With RPBE//rev-vdW-DF2, we obtain for N_ad on Cp/Rh(111) with a Cp surface density of 1.9 nm⁻² (surface cell area 1.57 nm²) (remark: the same calculation in rev-vdW-DF2 missed its lab check on clean surfaces; the clean surface's cell may differ in width) a change in adsorption energy from the clean surface (positive if weaker) of 0.02 eV.